Simulation summary

* Zn3Mg3S2Te2Se2 in Cm, no. 8: HSE06 hybrid DFT V/N 26 Å^3/atom